Formula, Symmetry, System, Method, Remark, Result
vacuum-separated HfO2 (100) slab containing 10 cation planes and constructed from the tetragonal structure (space group P42/nmc), -, "bare slab, Miller indices for a 3.6 × 3.6 × 5.2 Å cell", one-shot HSE06 on r2SCAN+rVV10 orbitals and geometries, not checked against measurements, "relative energy of the parent bulk polymorph, referenced to bulk monoclinic P21/c 155.5 meV per cation"
a-Ga-Zn-O (cation ratio Ga:Zn = 1:5), -, "Zn atom (bonded to 4 O; 2.95 Å from the defect) at interstitial H (charge -1; as a hydroxyl; nearest metals Zn at 2.4 Å, Zn at 2.4 Å, Zn at 2.4 Å, Ga at 2.9 Å and Zn at 2.9 Å)", DFT-r2SCAN, "such values missed their lab check; a learned potential made the glass; metals trap two of the electrons, and in HSE06 such forms are almost never as stable as charge +1", ⁶⁷Zn NMR quadrupolar coupling parameter C_Q 21.3 MHz; electric field gradient asymmetry parameter 0.15
CoSi2, "Fm-3m, #225", "CaF2-type, under pure shear stress on (001) along [100]", DFT-r2SCAN, past the first instability in r2SCAN, energy increase ΔE relative to the unsheared crystal at 28% shear strain 186.7 meV/atom; energy increase ΔE relative to the unsheared crystal at 29.1% shear strain 199.7 meV/atom; energy increase ΔE relative to the unsheared crystal at 30.3% shear strain 213.3 meV/atom; energy increase ΔE relative to the unsheared crystal at 31.5% shear strain 226.3 meV/atom
"Al-terminated CsCl-type NiAl(100) with 7.6 H atoms per nm², deposited at random and annealed", -, "mean of 2 realizations, slab cross-section 131 Å²", DFT-r2SCAN, not checked against measurements, fraction of reflected electrons with conserved in-plane wavevector 0.41; fraction of electrons reflected into a different band 0.05
free-standing brookite TiO2 nanosheet with (100) faces and 6 cation layers, -, "Miller indices referred to a 9.2 × 5.4 × 5.1 Å cell, 1 HF adsorbed per 28 Å² surface cell on each side", HSE06 on r2SCAN+rVV10 geometries, not checked against measurements; sensitive to the arrangement of H; the k-mesh can miss a band edge, average bulk-based EA of the two surfaces 5.12 eV
hydrogenated amorphous silicon carbonitride (SiCN:H) with 39% H (modelled as Si36N22C28H54), -, "reaction Si-CH3 + H2O → Si-OH + CH4 of one molecule with one Si-CH3 bond, at one 1.87 Å bond picked for a low transition state, with the attacked Si bonded to 2 N and 2 C, and the leaving C to 3 H and 1 Si at angles of 109°, 110° and 114° to the bond", PBE0-D3(BJ) on r2SCAN+rVV10 geometries, not checked against measurements; the glass is a bond-switching model, relative energy ΔE of the reactant complex (free gas + empty glass = 0) -0.53 eV
the reaction CoCl2* + Si(CH3)3* → CoCl* + SiCl(CH3)3* on Co(0001), -, -, optB88-vdW//rev-vdW-DF2, this method puts whole depositions too far uphill, "surface reaction energy ΔE, each adsorbate in its own cell 0.73 eV"
removal of one hydrogen atom from an isolated SiH2I molecule to leave SiHI, -, -, CCSD(T)//ωB97X-D3(BJ), not checked against measurements, D_0 2.49 eV
BCl3 on the fully Si–H terminated 4H-SiC(0001) surface, -, "molecular adsorption, coverage 1.02 nm⁻²", RPBE-D3//r2SCAN+rVV10, not checked against measurements, E_ads (negative for stable adsorption) -0.27 eV
Ni3Si, Pm-3m, interstitial Cl, RPBE, not checked against measurements; a host atom left its site as it relaxed, "formation energy above that of the most favorable Cl site, at the Ni-rich extreme where the formation energy of a native defect falls to zero 3.93 eV; formation energy above that of the most favorable Cl site, at the Si-rich extreme where the formation energy of a native defect falls to zero 2.77 eV; formation energy above that of the most favorable Cl site, for chemical potentials at the middle of their allowed range 3.12 eV"
bond-breaking step that turns adsorbed SiH3CH2CHCH2 into adsorbed SiH2CH2CHCH2 plus hydrogen adatom on Co/Si-terminated CoSi(100), -, -, RPBE//rev-vdW-DF2, "the barrier may be too low, as DFT didn't follow the whole path; it probably has a faster way to split", forward activation barrier from the adsorbed reactant 0.31 eV; apparent activation energy relative to the gas-phase reactant -0.72 eV
GaN, -, "Na incorporated on the Ga sublattice (Na(Ga)), N↑ − N↓ equivalent to 2 μB at q = 0 and 1 μB at q = -1", HISS, such values missed their lab check, "photon energy of vertical emission on electron capture at charge 0, if radiative 2.07 eV; vertical absorption energy for exciting an electron from the defect at charge -1 to the conduction band 3.49 eV; vertical emission energy for radiative capture of a hole by the defect in charge state -1 0.57 eV; vertical absorption energy for exciting a valence band electron to the defect at charge 0 1.99 eV"
bare Si(001)-2×1 surface, -, "reaction P (adatom) + Si (top layer) → P (top layer) + Si (adatom) (an adatom's exchange into the top layer), surface supercell of 2.36 nm²", RPBE//r2SCAN+rVV10, not checked against measurements; a bare dimer is flat rather than buckled in some state; a lower path may exist; a structure isn't fully relaxed; its electronic state is in doubt; the path was followed in a higher electronic state, activation energy Ea 1.82 eV; reverse barrier 1.28 eV
gaseous BiHMe2, -, -, PBE0-D3(BJ), -, "dipole moment of the molecule, μ 0.67 D; E_HOMO -6.83 eV; calculated HOMO/LUMO gap, ΔEH-L 6.44 eV; E_ZPVE 205.1 kJ/mol; standard-state entropy at 298 K 336 J/(mol K); ω of the strongest IR band (harmonic) 1795 cm⁻¹"
BaPtSi3, "I4mm, #107", after r2SCAN structural relaxation, r2SCAN + spin-orbit coupling, -, mean Fermi velocity vF 7.03 ×10⁵ m/s
β-Si3N4(0001) with 6.0 OH/nm² and 6.0 NH/nm², -, "reaction O-H* + Mo(NtBu)2(NMe2)2 → O-Mo(NtBu)(NHtBu)(NMe2)2* (Mo(NtBu)2(NMe2)2 = bis(tert-butylimido)bis(dimethylamido)molybdenum), supercell area of 1.50 nm²", rev-vdW-DF2//r2SCAN+rVV10, r2SCAN+rVV10 missed its lab check on barriers; a lower path may exist; the slab has a lower form, Ea from the adsorbed state 0.57 eV; transition-state energy relative to the separated reactants -0.41 eV